Computed values

When W in an interstitial position in rhombohedral Bi₂Te₃ is calculated with r²SCAN+rVV10, the Bader charge on W for defect charge state q = +3 is 0.87 e, the Bader charge on W for defect charge state q = +2 is 0.77 e and the Bader charge on W for defect charge state q = 0 is 0.47 e.